Calculated properties

Compound & Case & Method & Remark & Result \\
\hline
pristine Cu(111) & reaction Hf(MeCp)2Me(OMe) → Hf(MeCp)2(OMe)* + Me* (Hf(MeCp)2Me(OMe) = methoxo(methyl)bis(methylcyclopentadienyl)hafnium) at a full inhibitor layer of ethanol (bound by EtOH → C2H5O* + ½ H2; 4.7 per nm²), 1.48 nm² cell & rev-vdW-DF2//r²SCAN+rVV10 & not checked against measurements; a product has no bond to the surface, and might desorb; the inhibitors move aside, over an unknown barrier & ΔEr for forming the adsorbed products from the non-interacting reactants 0.96 eV \\
MoOF4 adsorbed on the Mo(110) surface precovered with 8.0 × 10^14 O atoms/cm² & 1.12 nm² cell & r²SCAN+rVV10//rev-vdW-DF2 & the same calculation in rev-vdW-DF2 missed its lab check on clean surfaces; the layer rearranges into a higher form than its reference, and a lower one may exist; it may split as it lands & ΔΔE_ads vs. clean surface (positive = weaker binding) 1.33 eV \\